DFT results

formula  space group  case  theory  remark  overall reaction energy, normalized per atom removed [eV]
fluorinated monoclinic ZrO2(-111), with 18.0 F per nm²  -  reaction Zr* + 4 F* + 2 Hacnac(g) → Zr vacancy + ZrF2(acnac)2(g) + 2 HF(g) (acnac = 4-iminopent-2-en-2-olate) at a top Zr atom (originally bonded to 6 F; already out on the surface, 6.4 Å from its lattice site), in a rebuilt form of the surface, 1.33 nm² cell  RPBE//r²SCAN+rVV10  r2SCAN+rVV10 missed its lab check on which materials etch; the surface has many rebuilt forms, and lower ones may exist; the surface is metastable, as it has a lower form  1.53
CuCl (110) surface  -  reaction Cu* + Cl* + Hdmae(g) → Cu vacancy + Cu(dmae)(g) + HCl(g) (dmae = 2-dimethylaminoethoxide) at a top Cu atom (originally bonded to 3 Cl), cell area 1.60 nm²  RPBE//r²SCAN+rVV10  r2SCAN+rVV10 missed its lab check on which materials etch; the whole slab distorted, so it may not be the real surface  2.60
fluorinated MgO(111), with 13.1 F per nm²  -  reaction Mg* + 2 F* + SiCl4(g) → Mg vacancy + MgFCl(g) + SiFCl3(g) at a top Mg atom (originally bonded to 3 O and 3 F), cell area 1.22 nm²  RPBE//r²SCAN+rVV10  r2SCAN+rVV10 missed its lab check on which materials etch  4.46
bulk LaCl3  P63/m  etch reaction LaCl3(s) + 3 NH3(g) → La(NH2)3(g) + 3 HCl(g)  RPBE//r²SCAN+rVV10  only r2SCAN+rVV10 has a lab check's verdict  5.87
bulk SrF2 crystal  Fm-3m  etch reaction SrF2(s) + 2 CH3COOH(g) → Sr(CH3COO)2(g) + 2 HF(g)  RPBE//r²SCAN+rVV10  only r2SCAN+rVV10 has a lab check's verdict  2.84
bulk SnF4  I4/mmm  etch reaction SnF4(s) + 3 CH3COOH(g) → SnF(CH3COO)3(g) + 3 HF(g)  r²SCAN+rVV10  -  1.34
bulk InF3 crystal  R-3c  etch reaction InF3(s) + N2H4(g) → InF3(N2H4)(g)  ωB97M-V//r²SCAN+rVV10  only r2SCAN+rVV10 has a lab check's verdict  1.94
CaF2 (111) surface  -  reaction Ca* + 2 F* + 2 CH3OH(g) → Ca vacancy + Ca(OCH3)2(g) + 2 HF(g) at a top Ca atom (originally bonded to 7 F), cell area 1.52 nm²  r²SCAN+rVV10  this method missed its lab check on which materials etch  7.88
ScF3(100) at its fivefold site  -  reaction Sc* + 3 F* + 2 PEt3(g) → Sc vacancy + ScF3(PEt3)2(g) at a top Sc atom (originally bonded to 5 F), 1.62 nm² cell  rev-vdW-DF2//r²SCAN+rVV10  not checked against measurements; includes a rearrangement of the surface; the vacancy's form may be peculiar to r2SCAN+rVV10  2.88
fluorinated α-Al2O3(0001) with 10.2×10¹⁴ F/cm²  -  reaction Al* + 3 F* + H2O(g) → Al vacancy + AlF2(OH)(g) + HF(g) at a top Al atom (originally bonded to 3 F and 3 O), after surface restructuring, in a cell of 1.37 nm²  ωB97M-V//r²SCAN+rVV10  r2SCAN+rVV10 missed its lab check on which materials etch; the surface has many rebuilt forms, and lower ones may exist  5.09
FeF3(01-12) at its fivefold site  -  reaction Fe* + 3 F* + 3 Al(CH3)3(g) → Fe vacancy + Fe(CH3)3(g) + 3 AlF(CH3)2(g) at a top Fe atom (originally bonded to 5 F), cell area 1.33 nm²  r²SCAN+rVV10  this method missed its lab check on which materials etch  2.97
CoCl2 (10-14) surface  -  reaction Co* + 2 Cl* + 2 Hdmae(g) → Co vacancy + Co(dmae)2(g) + 2 HCl(g) (dmae = 2-dimethylaminoethoxide) at a top Co atom (originally bonded to 5 Cl), cell area 1.49 nm²  r²SCAN+rVV10  this method missed its lab check on which materials etch  2.49
bulk GaF3 crystal  R-3c  etch reaction GaF3(s) + 2 HBr(g) → GaFBr2(g) + 2 HF(g)  RPBE//r²SCAN+rVV10  only r2SCAN+rVV10 has a lab check's verdict  0.09
amorphous HfF4  -  reaction Hf* + 4 F* + 3 Si(CH3)3(OCH3)(g) → Hf vacancy + HfF(OCH3)3(g) + 3 SiF(CH3)3(g) at a top Hf atom (originally bonded to 6 F), cell area 1.39 nm²  r²SCAN+rVV10  this method missed its lab check on which materials etch; one site of one small amorphous model  2.67
(100) surface of HfF4 with one extra HfF4 unit  -  reaction Hf* + 4 F* + 4 SiI4(g) → HfI4(g) + 4 SiFI3(g) at the added Hf atom (originally bonded to 6 F), cell area 1.52 nm²  rev-vdW-DF2//r²SCAN+rVV10  r2SCAN+rVV10 missed its lab check on which materials etch  0.81
YF3(010)  -  reaction Y* + 3 F* + SiBr4(g) → Y vacancy + YF2Br(g) + SiFBr3(g) at a top Y atom (originally bonded to 8 F), 1.66 nm² cell  RPBE//r²SCAN+rVV10  r2SCAN+rVV10 missed its lab check on which materials etch  3.05